[r2SCAN with HSE06 band edges] ordered Ga0.25Al1.75O3 (R-3, #148), vacant Al site (Va_{Al}), site (0.0, 0.5, 0.15), multiplicity 18, Wyckoff letter f: transition level above valence band (-2/-3) = 3.34 eV, transition level below conduction band (-2/-3) = 4.06 eV
[HSE06] O24Ti7Zr5 (Pc, #7), H in an interstitial position (H_{i}): transition level above valence band (+1/0) = 4.03 eV, transition level below conduction band (+1/0) = 0.81 eV